According to PET-OMat-S (machine-learned potential), a neutral N-site vacancy (site 1 of 6) in Sc5Y3N8 (space group Pmm2) (supercell size: 32 atoms, reference: pure elements) has a formation energy E_f of 3.37 eV.
At the DFT-PBEsol level, ZnMn(1 1 0) (space group Pm-3m) (6.2 Å thick layer) shows an average nearest-neighbor distance ⟨d_NN⟩ of 2.543 Å, a z_max − z_min of the slab's atomic positions of 4.334 Å and a smallest interatomic separation of 2.539 Å.
At the PBE+D3(BJ) level, dicadmium stannate(0 1 0) (space group Pbam) (14.9 Å thick layer) shows an electron affinity χ of 5.25 eV.
According to r²SCANh+D4, N substituting for O in a sheet of Tl2O (1 in 12) has a calculated widest band gap in the vicinity of the Fermi level of 1.301 eV, a calculated electronic gap between occupied and empty levels of 1.301 eV, a net magnetic moment of the simulation cell (spin only) of 1 Bohr magnetons and a largest atomic spin magnetic moment of 0.660 Bohr magnetons.
According to DFT-r2SCAN, a (111) film of CaF2 (about 13 Å thick, with H for the outermost F) has an E_vac − E_VBM of 6.27 eV.
At the AM05 level, ordered In0.25Ga0.75P0.75As0.125Sb0.125 (space group Cm) shows a formation energy from the elements of -0.27 eV/atom.
At the DFT-PBEsol level, ordered NiGe0.5Si0.5 (space group Pmc2_1) shows a V/N of 12.5 Å3/atom.
At the DFT-PBEsol level, SnHfCd2O6 (space group R3) shows a CBM effective mass of 0.26 m_e.